First-principles data

formula & symmetry & system & method & distance between Ba and its nearest neighbor O in the 0 charge state [Å] & barium displacement from the lattice site in the 0 charge state [Å] & distance between Ba and its nearest neighbor O in the -1 charge state [Å] & barium displacement from the lattice site in the -1 charge state [Å] & distance between Ba and its nearest neighbor O in the -2 charge state [Å] & barium displacement from the lattice site in the -2 charge state [Å] \\
\hline
ZrSiO$_{4}$ & I4$_{1}$/amd, #141 & barium incorporated on the zirconium sublattice & DD-RSH-CAM & 2.40 & 0.07 & 2.40 & 0.07 & 2.41 & 0.00 \\